Simulation summary

ZnTiCSe (space group No. 160); SevenNet-l3i5 (machine-learned potential) (remark: without LO-TO splitting); maximum zone-center phonon frequency (no LO-TO splitting): 775 cm-1
CdCrGe (space group No. 62); PBE; lattice parameter a: 7.027 Å; unit-cell parameter b: 4.172 Å; c: 7.500 Å